Computed values

At the G0W0@PBEsol level, Na3In5F12 in Im-3 (start: PBEsol) shows a G0W0 quasiparticle weight at the Fermi level (PBEsol starting point) of 0.59, a band narrowing at E$_{F}$ from PBEsol to G0W0 of -5 % and an occupied quasiparticle bandwidth from one-shot GW on PBEsol of 1.65 eV.
At the G0W0@PBEsol level, NaBa$_{2}$SrTi$_{2}$Ta$_{2}$O$_{12}$ in P$\bar{4}$m2, no. 115 (start: PBEsol) shows a G0W0 quasiparticle weight at the Fermi level (PBEsol starting point) of 0.57, a band narrowing at E$_{F}$ from PBEsol to G0W0 of 4 % and an occupied quasiparticle bandwidth from one-shot GW on PBEsol of 0.35 eV.